Simulation summary

Formula & Space group & Case & Method & Remark & Result \\
\hline
a-In-Zn-O (In:Zn = 2:1) containing an F_i defect & - & at a site where it rests at charge -1 as a fluoride ion, with F bonded to Zn at 2.07 Å, In at 2.12 Å, Zn at 2.49 Å, Fermi level at the conduction band minimum, against ½F2 & DD-PBE0 & a learned potential made the glass; not checked against measurements; one site in one model; includes a lasting rearrangement of the glass & E$_f$ (q = -1) -3.38 eV \\
amorphous SiO2 with 4.1 OH per nm² & - & reaction O-Si(OMe)3* + H2O → O-Si(OH)(OMe)2* + MeOH (co-reactant's ligand exchange; following O-H* + Si(OMe)4 → O-Si(OMe)3* + MeOH; the grafted Si is bonded to one O of the surface), 1.45 nm² cell & r2SCAN+rVV10 & one patch of a glass that a learned potential made & formed Si-O bond length in the final state (FS) 1.63 Å; formed H-O bond length in the final state (FS) 0.98 Å \\
bare Au(111) & - & reaction WF6 → WF5* + F* (dissociative adsorption), 1.16 nm² cell & r2SCAN+rVV10 & not checked against measurements & E$_{ads}$ of the unreacted molecule (negative = bound) -0.40 eV \\
ferroelectric NbLiO$_3$ & - & interstitial Fe & HSE06 & a lower state may be missing; a less sure level; less sure for a partly filled d or f shell; the host's gap is unsure; the guest may have taken a host atom's site; this method missed its lab check & (3+/2+) defect level above the top of the valence band 3.15 eV; (3+/2+) defect level below the bottom of the conduction band 1.98 eV; (2+/+) defect level above the top of the valence band 4.45 eV; (2+/+) defect level below the bottom of the conduction band 0.68 eV \\
a-InGaO (In:Ga = 1:2) & - & In atom (neighbours O at 2.08, 2.08, 2.11, 2.12 and 2.24 Å; nearest metal Ga at 2.91 Å; 2.49 Å from the defect) at an O vacancy (charge +2; the missing O was bonded to 2 In and 1 Ga; nearest metals Ga at 2.2 Å, In at 2.5 Å, Ga at 2.5 Å, In at 2.9 Å and In at 3.5 Å) & r2SCAN & such values missed their lab check, which had only other elements; a learned potential made the glass; the sign means little, as η is near 1 & QCC C_Q for In-115 -206 MHz; asymmetry η$_Q$ of the quadrupole coupling tensor 0.92 \\
Pt & Fm-3m & interstitial I, under 1 bar of I2, if no compound forms & r2SCAN+rVV10 on rescaled r2SCAN geometries & not checked against measurements; run without spin, though r2SCAN would give the crystal moments; the small cell strains the interstitial, raising its energy & log10 of the iodine solubility (atoms per host atom) at 100 °C -105.8; log10 of the iodine solubility (atoms per host atom) at 400 °C -60.6; log10 of the iodine solubility (atoms per host atom) at 800 °C -39.5 \\
OH-terminated a-Ta$_2$O$_5$ with 3.1 HCl/nm² adsorbed (rearranged structure) & - & 1.27 nm² cell & r2SCAN+rVV10 & one patch of a glass that a learned potential made; the starting surface has a lower form & modification-induced vacuum level shift, measured against the potential deep inside the slab 1.13 eV \\
Ge(110) surface with its remaining dangling bonds terminated by H & - & reaction Ga(C2H5)3(g) → Ga(C2H5)2* + C2H5* (dissociative adsorption) at two bonded surface atoms (bare Ge and bare Ge), 1.36 nm² cell & rev-vdW-DF2//r2SCAN+rVV10 & r2SCAN+rVV10 missed its lab check on barriers; a lower path may exist & barrier height referenced to the adsorbed state 0.26 eV; energy of the transition state above the separated reactants -0.43 eV; reverse barrier 1.32 eV; overall reaction barrier, maximum energy rise from any state to a subsequent state 0.26 eV \\